Simulation summary

formula & space group & case & method & remark & computed band gap [eV] \\
\hline
CuC2N3 & Pnma & -2% biaxial strain in the (001) plane & hybrid DFT (HSE06) & doubtful: it relaxed to a cell whose proportions differ from the given one's by over 8% & 4.64 \\
Nb10Mo & C2/m & - & HSEsol & - & 0.00 \\
TaNb$_{4}$TiC$_{3}$ & #8 & - & DFT (PBEsol) & - & 0.00 \\
YScInN3 & Imm2 & - & hybrid DFT (HSE06) & - & 2.28 \\
Au$_{4}$Ag$_{2}$Cd$_{3}$ & #12 & biaxially strained by -2.4% in the (010) plane & hybrid DFT (HSE06) & - & 0.00 \\
TlGaSeTe & #187 & - & BEEF-vdW & - & 0.00 \\
S4SeSn3Te & - & 2D form & rSCAN & - & 1.30 \\
Na$_{2}$ZnF$_{4}$ & #139 & - & DD-PBE0 & - & 9.86 \\